DFT results

rVV10 gives Sb₂Se₂Te (space group R3m, #160) (uniaxial strain ε = -1% along [0001]) (remark: without LO-TO splitting) a highest zone-center phonon frequency of 177 cm-1.
PET-OMat-S (machine-learned potential) predicts that ordered AlP₀.₂₅As₀.₇₅ (space group P-4m2, #115) (remark: without LO-TO splitting) has a highest zone-center phonon frequency of 423 cm-1.